* monoclinic ZrO2 (space group P2_1/c, No. 14), pair made of substitutional fluorine on the oxygen site and substitutional nitrogen on the oxygen site, charge -1, spin 1/2, on the O site with 4 Zr at a mean 2.21 Å and the O site with 3 Zr at a mean 2.09 Å, about C1 symmetry, nucleus: Zr with 6 O at 2.10 to 2.30 Å and 1 F at 2.18 Å, with the most spin: HSE06 (remark: hardly checked against measurements for such a metal; the orbital term is left out, and may be large; the isotropic part lacks core polarization) ⁹¹Zr anisotropic hyperfine coupling constant b (A∥ = a + 2b) -10.7 MHz